Computed values

* TiN(111):F (one F in each N site of the next layer to grow), reaction F* + H2 → H* + HF, 0.93 nm² supercell: r2SCAN+rVV10 d_TS(H–F) of the bond formed in the reaction 1.21 Å, d_TS(H–Ti) of the bond formed in the reaction 2.00 Å, interatomic H–H distance at the TS for a bond that breaks 0.93 Å, smallest of the 3 scissile fluorine–titanium bond distances at the transition state 2.04 Å, longest of the 3 scissile F–Ti bond lengths in the TS geometry 3.10 Å, minimum possible magnitude of the transition state's imaginary frequency 404 cm⁻¹